Task: estimate the DFT-r2SCAN result for Sr7HfN6 in Pbcn, orthorhombic.
Answer: compression modulus 54 GPa

Task: estimate the DFT-r2SCAN result for the (112) facet of Ce3O2Se3 in I4/mmm, tetragonal.
Answer: specific surface energy 0.66 J/m^2

Task: estimate the HSE06+D3 result for CuIn2PSe2 in I-4m2, tetragonal.
Answer: atomic volume 24.1 Å3/atom

Task: estimate the DFT-r2SCAN result for TaAu5 in P4/mmm, tetragonal.
Answer: modulus of rigidity (G) 31 GPa and modulus of elasticity in tension 88 GPa

Task: estimate the DFT-r2SCAN result for the (11-20) facet of Nb2Ni3Si Laves phase.
Answer: specific surface energy 2.56 J/m^2

Task: estimate the r2SCAN+rVV10 result for NaLi2Bi in Fm-3m, cubic.
Answer: minimum swap energy ΔE_swap over pairs of unlike atoms 0.39 eV

Q: What does r2SCAN+rVV10 give for WMo2O8 in P-3m1, trigonal?
A: The calculated energy band gap is 0.00 eV.

Task: estimate the DFT-r2SCAN result for the (211) surface of C15 ZrFe2 in Fd-3m.
Answer: workfunction 3.78 eV

Q: What does band alignment (HSE06, as a correction to r2SCAN+rVV10) give for the (0001) facet of molybdenum ditelluride in P63/mmc, hexagonal?
A: The HSE06 driving force for photocatalytic H₂ evolution at pH 7 is 0.08 eV, the band-edge overpotential for oxygen evolution χ(O₂) at pH 7 (HSE06) is -0.43 eV and the HSE06 limiting driving force for water splitting at pH 7 on the most stable surface is -0.43 eV.

Q: What does DFT-r2SCAN give for Mn4FeAl5 in P4/mmm?
A: The atomic volume is 13.7 Å3/atom.

Q: What does r2SCAN+U give for Fe2O(PO4) in C2/c, monoclinic?
A: The modulus of rigidity (G) is 69 GPa and the modulus of elasticity in tension is 183 GPa.

Q: What does DFT-r2SCAN give for interstitial Be in CoNi3Si4 in P21/m?
A: The binding energy of a single interstitial Be atom is -0.51 eV, the V(host + one Be atom) − V(host) is 7.2 Å3 and the M_tot(host cell + one Be atom) − M_tot(host cell) is 0.00 μ_B.

Task: estimate the r2SCAN+rVV10 result for dysprosium chromite in Pnma, orthorhombic (remark: 4f moments left out).
Answer: total magnetic moment per atom 0.00 μB/atom

Task: estimate the DFT-r2SCAN result for Heusler Ni2NbGa in Fm-3m, cubic.
Answer: modulus of rigidity (G) 49 GPa and modulus of elasticity in tension 136 GPa

Q: What does DFT-r2SCAN give for Y2Si3O9 in P63/mcm, hexagonal (remark: without LO-TO splitting)?
A: The highest optical phonon frequency at Γ is 1082 cm^-1.

Task: estimate the r2SCAN+rVV10 result for InSbSe in Pbam, orthorhombic.
Answer: atomic volume 30.3 Å3/atom

Q: What does DFT-r2SCAN give for the (100) facet of Zr2NbSi2 in P4/mbm, tetragonal?
A: The workfunction is 3.90 eV.

Q: What does DFT-r2SCAN give for the (211) facet of Ra3GeO5 in I4/mcm, tetragonal (remark: may be polar)?
A: The specific surface energy is 1.07 J/m^2.

Q: What does DFT-r2SCAN give for Rb2CuF5 in P4/mmm, tetragonal?
A: The elongation of the crystal's equilibrium form is 1, the degree of flatness of the equilibrium particle shape is 1.12, the area fraction of the dominant facet family in the Wulff shape is 42 %, the weighted surface energy γ̄ (Wulff shape) is 0.282 J/m^2, the formation energy of a 5 nm nanoparticle is -2.403 eV atom⁻¹ and the sphericity of the Wulff shape is 0.92.

Task: estimate the DFT-r2SCAN result for the (210) facet of YMgCu4 in F-43m, cubic.
Answer: specific surface energy 1.54 J/m^2

Q: What does r2SCAN+rVV10 give for the (010) facet of neighborite (sodium magnesium fluoride)?
A: The specific surface energy is 0.78 J/m^2.

Q: What does DFT-r2SCAN give for the (210) facet of Cu4TiTe4 in P-43m, cubic?
A: The specific surface energy is 0.46 J/m^2.

Task: estimate the r2SCAN+rVV10 result for the (110) facet of ZrHg in P4/mmm, tetragonal.
Answer: specific surface energy 1.57 J/m^2

Task: estimate the DFT-r2SCAN result for Cr3Si-type triniobium aluminide.
Answer: total magnetic moment per atom 0.00 μB/atom

Q: What does DFT-r2SCAN give for Sc15Ta16O60(AsO4) in C2?
A: The atomic volume is 11.7 Å3/atom.

Q: What does r2SCAN+rVV10 give for La2CuTe4 in P21?
A: The atomic volume is 30.5 Å3/atom.

Task: estimate the DFT-r2SCAN result for Sc8Ti9InB36 in R-3m, rhombohedral.
Answer: compression modulus 221 GPa

Task: estimate the DFT-PBEsol result for the (10-13) surface of GaZr4N3 in P63/mmc.
Answer: specific surface energy 2.18 J/m^2

Task: estimate the RPBE result for B20 cobalt monosilicide (remark: −0.47 eV on another face).
Answer: DFT-RPBE adsorption energy E_ads of O -0.04 eV

Q: What does DFT-HSE06 give for AlRuO4 in P21/c, monoclinic?
A: The maximum local magnetic moment is 1.53 μ_B, the magnetization is 0.00 T and the energy advantage of parallel spin alignment over the best alternative arrangement is -116 meV per magnetic atom.

Task: estimate the QSGW with the vertex result for Zn5In2Te8 in I-4m2, tetragonal.
Answer: bandgap E_g (QSGW + vertex) 1.85 eV and minimum direct band gap from QSGW with vertex corrections 1.85 eV

Q: What does DFT-r2SCAN give for Co3Pd5 in P4/mmm, tetragonal?
A: The volumetric mass density is 10.81 g/cm³, the energy above the convex hull of competing phases is 23 meV atom⁻¹, the E_coh per atom is 4.34 eV atom⁻¹ and the electronic density of states at the Fermi level N(E_F) is 0.79 per eV per atom.